{"compound": "bare W(110)", "system": "reaction [C2H3O2]* + Ru(EtCp)2 → EtCp* + [C2H3O2]Ru(EtCp)* (Ru(EtCp)2 = bis(ethylcyclopentadienyl)ruthenium) at a full inhibitor layer of acetic acid (bound by AcOH → C2H3O2* + ½ H2; 7.4 per nm²), 1.48 nm² cell, gas at 10 Pa", "method": "transition-state theory on optB88-vdW//r²SCAN+rVV10", "remark": "not checked against measurements; from a constrained structure, not a true saddle; with estimated vibrations", "log k (base 10, k in s⁻¹) for the surface reaction from the adsorbed state at 250 °C": -75.5}